{"formula": "interstitial H in amorphous In-Ge oxide (In:Ge = 5:1)", "case": "Fermi level at the conduction band minimum, against ½H2", "xc": "DD-PBE0", "remark": "a learned potential made the glass; the activation energy is too high, to judge by measurements on In-Ga-Zn oxides", "standard deviation over samples of the lowest formation energy plus long-range migration barrier (charge +1) [eV]": 0.15}